Simulation summary

## LiH<sub>2</sub>SeI in Pmma, no. 51, neutral point defect Li<sub>i</sub>, 40-atom cell, from the pure elements
PBEsol+D3(BJ) results
remark: doubtful: it includes the strain energy of another functional's geometry
formation energy: -0.53 eV

## Ti<sub>2</sub>Pd<sub>2</sub>InGa in P-6m2, no. 187, neutral point defect V<sub>In</sub>, 36-atom cell, from the pure elements
r2SCAN results
formation energy: 1.32 eV